Simulation summary

CoCu3Mo4Nb4Ti4 [P-43m] / r²SCAN / magnetic moment per atom 0.09 μ_B/atom
Cd5STe4 [Cm] / GGA-PBEsol / volume per atom 32.2 Å^3/atom
Fr2Se3 [Cc], neutral missing Fr atom (7-fold site), 30-atom host supercell / r²SCAN0 / computed widest DOS gap near the Fermi level E_F 1.355 eV / total spin magnetic moment of the cell 1 Bohr magnetons / largest on-site spin moment 0.236 Bohr magnetons
CaSe4Y2 [P2/m], neutral missing Se atom (5-fold site), 28-atom host supercell / r²SCAN / average outward relaxation of the first-neighbor shell around the defect -0.015 Å / maximum change in position of a host atom 0.051 Å
Au2In3 [P63/mmc], (0001) surface, 19.9 Å film / WC (remark: doubtful) / electronic DOS in a window of about ±0.2 eV centered on the Fermi energy 0.447 states/eV per atom
Sc6PtS2 [P-62m] / LDA / volume per atom 17.8 Å^3/atom
FeIn2Mg6Pd5 [C2/m], middle dopant–dopant configuration / r²SCAN+rVV10 / electronic DOS in a window of about ±0.4 eV centered on the Fermi energy 0.369 states/eV per atom / spin polarization P close to the Fermi level -5.36 % / total spin magnetic moment of the cell 5.171 Bohr magnetons / largest on-site spin moment 2.814 Bohr magnetons
Ni3Ti5(110) surface [P4/mmm], 10.5 Å thin film / HSE06 / electronic DOS in a window of about ±0.2 eV centered on the Fermi energy 0.641 states/eV per atom
GeHf2O8Sn [I-4m2] / r²SCAN / volume per atom 12.2 Å^3/atom
Au2CoLa5(010) surface [Pbam], 18.6 Å thin film / GGA-PBEsol / electronic DOS in a window of about ±0.2 eV centered on the Fermi energy 1.047 states/eV per atom
Co3Cu2 [Cm], neutral missing Co atom (site 6 of 6), 30-atom host supercell / r²SCAN+rVV10 / electronic DOS in a window of about ±0.4 eV centered on the Fermi energy 0.728 states/eV per atom / spin polarization P close to the Fermi level -62.12 % / total spin magnetic moment of the cell 31.93 Bohr magnetons / largest on-site spin moment 1.998 Bohr magnetons
Ge2Nb2Y [Fmmm] / r²SCAN / volume per atom 19.5 Å^3/atom
A15 GeV3, Re-on-vanadium substitution, 1 out of 24 / GGA-PBEsol / electronic DOS in a window of about ±0.4 eV centered on the Fermi energy 1.180 states/eV per atom
Ba4Cl4Si(010) surface [C2/m], 9.3 Å thin film / MS1 / electron affinity 1.59 eV
AsFePRuY [C2] / mBEEF / electronic DOS in a window of about ±0.4 eV centered on the Fermi energy 0.378 states/eV per atom
Ru5SnTi4(110) surface [P4/mmm], 6.5 Å thin film / PET-OMat-S (machine-learned potential) / surface energy per unit area 2.11 J/m^2
HgMnTe2(11-20) surface [R-3m], 3.8 Å thin film / r²SCAN / magnetic moment per atom 1.25 μ_B/atom
GaInN2Sc4 [P-6m2], neutral N interstitial, 32-site supercell, all Δμ = 0 relative to the elemental phases / BEEF-vdW (remark: doubtful: it includes the strain energy of another functional's geometry) / formation energy -0.36 eV
AlInMgO4 [Cm], Si-on-Al substitution (4-fold site), 1 out of 4 / DD-RSH-CAM / computed widest DOS gap near the Fermi level E_F 2.679 eV / computed energy gap between occupied and unoccupied states 0.000 eV
GaMgPd [I4mm], neutral Pd on the Ga site, 27-atom host supercell / r²SCAN / average outward relaxation of the first-neighbor shell around the defect -0.008 Å / maximum change in position of a host atom 0.287 Å
Si5Sn3 [P3m1], Al-on-Si substitution (site 4 of 5), x_Al = 20% / r²SCAN / electronic DOS in a window of about ±0.4 eV centered on the Fermi energy 0.212 states/eV per atom
tantalum tetrachloride [C2/m] / HSE06+D3(BJ) / computed widest DOS gap near the Fermi level E_F 2.123 eV / computed energy gap between occupied and unoccupied states 2.123 eV
Au3V [I4/mmm], Ni-on-Au substitution (site 1 of 2), 1 out of 24 / SevenNet-l3i5 (machine-learned potential) (remark: doubtful: it relaxed to a cell whose proportions differ from the given one's by over 8%) / substitution energy E_sub 0.00 eV
AlMoNb2 [Ama2] / BEEF-vdW / volume per atom 16.8 Å^3/atom